Computed values

Compound & Symmetry & Functional & Density of electronic states g(E) within roughly 0.2 eV on either side of the Fermi level [states/eV per atom] & Average electron speed at the Fermi level [10⁵ m/s] \\
\hline
silver antimony diselenide & R$\bar{3}$m & DFT-PBEsol & 0.153 & 5.045 \\